* interstitial H in amorphous In-Ga-Zn oxide (In:Ga:Zn = 2:1:2): HSE06 (relaxed in HSE06) + transition-state theory with r²SCAN prefactors (remark: a learned potential made the glass; the activation energy is too high, to judge by measurements) standard deviation over samples of the activation energy of the defect's diffusivity (charge +1, 100 to 400 °C) 0.16 eV
* Cd-doped Ge (Fd-3m, 6.8×10²⁰ cm⁻³, 1.56 at.% substitutional Cd), ordered doping, neutral -43m-symmetry centers, lattice parameters constrained to those of the undoped r2SCAN crystal: r2SCAN meta-GGA (remark: not checked against measurements) mean nearest-neighbor distance of Cd 2.541 Å, displacement of Cd from the lattice site 0.00 Å, mean nearest-neighbor distance of the replaced atom in the undoped host 2.458 Å
* cation-codoped polar orthorhombic HfO2 containing Sr (6.25% of cation sites) and Mo (6.25% of cation sites), zero stress, single Hf28Sr2Mo2O64 SQS, lowest-energy unconstrained switching path found, 32 f.u. reversed: r²SCAN+rVV10 (remark: the saddle is unconfirmed) volume per cation site (at the transition state) 34.08 Å³, theoretical band gap (at the transition state) 2.38 eV
* zircon-type HfSiO4, Si–Ti defect pair (SiHf–TiHf), charge -1, spin 1/2, about Cs symmetry, nucleus: O with 1 Si at 1.63 Å, 1 Ti at 2.11 Å and 1 Hf at 2.23 Å, 2.11 Å from the atom with the most spin, mean of 2 alike: PBEsol on HSE06 geometries isotropic ¹⁷O hyperfine coupling a 4.51 MHz, axial ¹⁷O hyperfine coupling b (A∥ = a + 2b) -0.47 MHz, quadrupole coupling eQVzz/h of ¹⁷O -2.94 MHz, net spin on the atom (in its Voronoi cell) 0.000 electrons
* hexagonal La2O3 [P-3m1], Zn dopant on a La site (ZnLa), charge +1, spin 1, about Cs symmetry, nucleus: La with 7 O at 2.34 to 2.80 Å, 2.76 Å from the atom with the most spin, mean of 2 alike: r²SCAN on HSE06 geometries (remark: a lower, rearranged state exists) net spin on the atom (in its Voronoi cell) -0.005 electrons
* TaN [P-62m], Br_{i} diffusion, Br on the N site with that atom kicked out in the ground state, along the fastest diffusion direction, [001], HBr and H2 at 1 bar each, assuming a dilute solution and no compound formation: r²SCAN+rVV10 + harmonic transition-state theory on rescaled r²SCAN geometries and vibrations (remark: not checked against measurements; the small cell strains the interstitial, raising its energy; the small cell strains the saddle, raising its energy; one saddle of the network is mostly a move of host atoms, with an assumed prefactor; a lower path may have been missed) log10 of the permeability in atoms/(m s) (100 °C) -162.0, log10 of the permeability in atoms/(m s) (400 °C) -82.2, log10 of the permeability in atoms/(m s) (800 °C) -45.2
* amorphous 3:1:2 indium-gallium-zinc oxide, In atom (neighbours O at 2.04, 2.15, 2.16 and 2.28 Å; H at 1.86 Å; nearest metal Ga at 3.23 Å; 1.86 Å from the defect) at an O vacancy holding two H (charge 0; as two H on metals; the missing O was bonded to 2 In, 1 Ga and 1 Zn; nearest metals In at 2.0 Å, In at 2.2 Å, Ga at 2.3 Å, Zn at 2.8 Å and Ga at 3.3 Å): r²SCAN ΔSCF (remark: not checked against measurements; a learned potential made the glass; includes a lasting rearrangement of the glass) core-level In 3d binding-energy shift (relative to its element's mean in the defect-free film) 0.12 eV
* 2H-WSe2 (monolayer, free-standing), defect: OH2_Se: HSE06 hybrid DFT most stable charge with Fermi level in mid gap 0.00 e, highest stable charge 2 e, lowest stable charge 0.00 e